bare Mo(110) surface, band of the up-and-down vibration of H bonded to three Mo (mixed with the in-plane vibration of H bonded to three Mo; 2 modes per cell) at the reacting site after the step H2 → H* + H* (H2 dissociates at a bond to H), cell area 1.1 nm² by r2SCAN+rVV10 (remark: such values missed their lab check in r2SCAN+rVV10; the product may have lower forms) -> lowest harmonic frequency in the band 1174 1/cm, ν̃_harm of the band's highest-wavenumber component 1181 1/cm